Calculated properties

compound	space group	system	functional	remark	result
TcSi	Pm-3m	-	r2SCAN	-	volume 12.8 Å³ per atom
BN (boron nitride)	Amm2	-	r2SCAN+D4	-	net magnetization 0.00 μB per atom
AgPtCs	P4/mmm	-	r2SCAN	-	mass density 6.33 g/cc; cohesion energy 2.52 eV/atom; DOS at the Fermi level 0.742 per eV per atom
K3NaO	P63/mmc	-	r2SCAN+rVV10	-	volume 43.2 Å³ per atom
Ta2SrO2Cl8	P4/nnc	-	r2SCAN+rVV10	-	net magnetization 0.00 μB per atom
Pt7Ca4Ge6	Im-3m	-	a learned potential, quasi-harmonic to first order, on a structure that the potential relaxed and DFT didn't	-	direction-averaged linear CTE at 300 K (MLIP) 12.1 ppm/°C; average linear CTE (300–1000 K, MLIP) 12.6 ppm/°C; thermodynamic Grüneisen parameter at 300 K computed with a machine-learned interatomic potential 1.96; (∂P/∂T)_V at 300 K from a machine-learned interatomic potential 4.36 MPa/K; α_a(300 K) from a machine-learned interatomic potential 12.1 ppm/°C; linear thermal expansion coefficient along the b axis at 300 K from a machine-learned potential 12.1 ppm/°C
SnNi2Mg	Fm-3m	-	r2SCAN	-	mass density 7.58 g/cc; energy relative to the most stable decomposition products 14 meV/atom; cohesion energy 3.80 eV/atom; DOS at the Fermi level 0.48 per eV per atom
OsRuZr4Si4	Cm	-	r2SCAN	-	net magnetization 0.00 μB per atom
NiScAs	F-43m	-	HSE06 with spin-orbit coupling	-	theoretical band-gap energy 0.68 eV
YLiSe2	R-3m	-	r2SCAN+rVV10 with independent particles and HSE06's gap, where absorption reaches 1 per μm	by direct transitions alone, 1.30 eV above the indirect gap	optical absorption edge taken at α = 1 μm⁻¹ 3.62 eV
TiNaCs3O4	P213	-	r2SCAN	-	volume 24.4 Å³ per atom
ZnSnS2	Pnma	gap: HSE06, wavelength: 589, thickness: 500	an independent-particle absorption spectrum (r2SCAN, shifted to HSE06's gap)	-	theoretical absorption onset relative to the band gap 0.57 eV; 589 nm refractive index 3.05; optical anisotropy Δn (589 nm) 0.058
Li2SnSiS4	I-42m	-	r2SCAN+rVV10	-	mass density 3.06 g/cc; energy relative to the most stable decomposition products 25 meV/atom; cohesion energy 3.99 eV/atom
half-Heusler RuZrTe	-	-	r2SCAN+rVV10	-	mass density 8.61 g/cc; energy relative to the most stable decomposition products -61 meV/atom; cohesion energy 5.89 eV/atom
YSBr	Pmmn	-	r2SCAN+rVV10	-	E_f -2.30 eV/atom
GaV3Ta2	P63/mmc	-	r2SCAN	-	current spin polarization P (majority minus minority) 0.0 %; smallest unscreened plasma frequency for any polarisation direction 3.37 eV; ω_p (maximum over directions) 3.63 eV; ρλ product 11.3 10⁻¹⁶ Ω m²; ρ_0λ along the optimal transport axis 10.6 10⁻¹⁶ Ω m²; resistivity–mean free path product along the least favorable axis 11.7 10⁻¹⁶ Ω m²